SrLaGaO4 (I4mm), (100) surface, 7.7 Å film / DFT-PBEsol / computed band gap 2.85 eV
1T-Li₂NiO₂, (0001) surface plane, film 14.8 angstroms in thickness / WC (remark: doubtful: it includes the strain energy of another functional's geometry) / surface energy 0.38 J m⁻²
tetragonal As₄Si₂Sn (P4̄2m), Al replacing Sn (Al_Sn), sublattice concentration 1/4 / TM / computed ε(lowest unoccupied) − ε(highest occupied) 0.000 eV
CsLaSnF6 (P321) / DFT-PBEsol (remark: doubtful) / effective mass of electrons 0.95 mₑ
orthorhombic AuSb₃Sn₄ (Pmn2₁) / DFT-PBEsol / DOS within ~0.4 eV of EF 0.238 states/eV per atom / G_VRH 12.91 GPa / E_Hill 35.17 GPa / Poisson's ratio from the Hill-averaged bulk and shear moduli 0.362 / speed of sound (longitudinal, polycrystalline) 3.091 km/s / speed of sound (shear waves, polycrystal) 1.437 km/s
A15 Nb₃Te, Cl replacing Te (Cl_Te), sublattice concentration 1/16 / DFT-HSE06 / DOS within ~0.4 eV of EF 0.423 states/eV per atom
WC-type HfS, (112̄0) surface plane, film 6.7 angstroms in thickness / DFT (LDA) / DOS within ~0.2 eV of EF 0.824 states/eV per atom
Ca2SnO4 (Pbam), Mo substituting for Ca, 1 in 8 / B3PW91 (remark: doubtful: the moment doesn't fit the electron count, so bands are partly filled on this k-mesh) / computed largest energy gap near the Fermi level 2.462 eV / computed ε(lowest unoccupied) − ε(highest occupied) 0.000 eV / net spin magnetisation per cell 2.5 Bohr magnetons / maximum atom-resolved spin moment 2.127 Bohr magnetons [measured: undoped Ca2SnO4 (Pbam): band gap = 5.05 eV]
trigonal C₈Si₅Zr₃ (P3m1), B replacing C (B_C) (site 5 of 8), sublattice concentration 1/24 / DFT-r2SCAN / net spin magnetisation per cell 1 Bohr magnetons / maximum atom-resolved spin moment 0.334 Bohr magnetons
monoclinic Co₃Ni₆Pd (P2₁/m) / DFT-PBEsol (remark: without LO-TO splitting) / highest phonon wavenumber at q = 0 (without LO–TO splitting) 294 cm-1
monoclinic Fe₄Pd₃Pt₂ (C2/m), (001) surface plane, film 15.3 angstroms in thickness / DFT-r2SCAN / magnetic moment per atom 1.63 μB/atom
Ru4Ir4Ni (I4/mmm), (110) surface, 11.3 Å film / vdW-DF3-opt2 / DOS within ~0.2 eV of EF 1.200 states/eV per atom
triclinic Ag₂GaInSeTe₃ (P1) / DFT-HSE06 (remark: doubtful: it includes the strain energy of another functional's geometry) / Ag₂Ga₂SeTe₃–Ag₂In₂SeTe₃ mixing energy (C2 endmembers as reference) 1.142 meV/atom
cubic CoGaNbRh (F4̄3m) / DFT-PBEsol / K0 215 GPa
Cd2SSe (Pmm2), neutral S vacancy (site 2 of 2), 24-atom cell / DFT-HSE06 / computed largest energy gap near the Fermi level 1.741 eV / computed ε(lowest unoccupied) − ε(highest occupied) 1.741 eV
Ag₅Ba₃, (110) thin film, ~9 Å thick / DFT-PBEsol / DOS within ~0.2 eV of EF 0.574 states/eV per atom
tetragonal Cd₄HgTe₅ (I4̄m2), (100) surface plane, film 9.2 angstroms in thickness / rev-vdW-DF2 / E_vac − E_VBM 5.24 eV
orthorhombic HgMgS₂ (Pna2₁), (100) surface plane, film 10.6 angstroms in thickness / DFT-PBEsol / surface energy 0.38 J m⁻²
tetragonal Ca₅Mg (P4/mmm), (110) surface plane, film 11.1 angstroms in thickness / rMS-RPBEl (remark: doubtful) / DOS within ~0.2 eV of EF 0.941 states/eV per atom
trigonal HfPd₃SeTe₇ (P3m1), Br replacing Te (Br_Te) (site 2 of 7), sublattice concentration 1/21 / DFT-r2SCAN (remark: doubtful: it includes the strain energy of another functional's geometry) / substitutional energy -0.53 eV
tetragonal InPd₂Zr₃ (P4/mmm), Ag replacing In (Ag_In), sublattice concentration 1/4 / r2SCAN+SOC / DOS within ~0.4 eV of EF 0.930 states/eV per atom
tetragonal Ag₂AuMg₃ (P4/mmm) / DFT-r2SCAN / formation energy from the elements -0.35 eV/atom
Ti3CrMn4 (P4/mmm) / DFT-r2SCAN (remark: doubtful) / average volume per atom 14.0 Å^3/atom
orthorhombic InZn₃ (Cmcm), (110) surface plane, film 9.7 angstroms in thickness / DFT-r2SCAN / surface energy 0.65 J m⁻²
tetragonal Ni₄Ru (I4/m), (110) surface plane, film 7.9 angstroms in thickness / DFT-HSE06 / computed band gap 0.00 eV
cubic La₄Sn₃ (I4̄3d), Sb replacing Sn (Sb_Sn), sublattice concentration 1/12 / DFT-PBEsol / substitutional energy -0.89 eV
MnCr2GeS6 (R3), Se substituting for S (site 2 of 2), 1 in 18 / DFT-r2SCAN / DOS within ~0.4 eV of EF 0.219 states/eV per atom / spin polarization around the Fermi energy 40.97 % / net spin magnetisation per cell 32.94 Bohr magnetons / maximum atom-resolved spin moment 4.347 Bohr magnetons
Al2AsN (Cm) / DFT (LDA) / effective mass of electrons 0.20 mₑ
orthorhombic Lu₂S₂Te (Immm), (010) surface plane, film 7.8 angstroms in thickness / DFT-HSE06 / average nearest-neighbor distance ⟨dNN⟩ 2.689 Å / vertical distance between the film's topmost and bottommost nuclei 6.476 Å / closest atom–atom distance 2.557 Å
Co4CuAl5 (P4/mmm), (110) surface, 8.0 Å film / DFT-r2SCAN / computed band gap 0.00 eV
monoclinic N₅Nb₃Ti₂ (C2/m), (001) surface plane, film 14.5 angstroms in thickness / DFT-r2SCAN / E_vac − EF 3.17 eV
Sr2PdAg (P4/mmm), K substituting for Sr, 1 in 16 / DFT-HSE06 / DOS within ~0.4 eV of EF 0.388 states/eV per atom